{"formula": "H_O (one H on an O site) in amorphous In-Sn-Zn oxide with In:Sn:Zn = 1:1:1", "case": "charge -1, with H bonded to Sn at 1.95 Å, Zn at 2.01 Å, Sn at 2.11 Å, and 2.49 Å from the nearest O", "xc": "r2SCAN", "remark": "a learned potential made the glass; this method's wavenumbers just missed their lab check", "highest H vibrational frequency in the harmonic approximation [cm⁻¹]": 1194, "net atomic charge of H from Bader analysis [e]": -0.51}